Calculated properties

* orthorhombic YZn (space group Cmcm, #63): DFT-r2SCAN (remark: the magnetic order is undecided) magnetic moment 0.18 μB per atom
* orthorhombic Sr₁₁CdSn₁₂O₂₄ (space group Amm2, #38): HSE06+D3 magnetic moment 0.00 μB per atom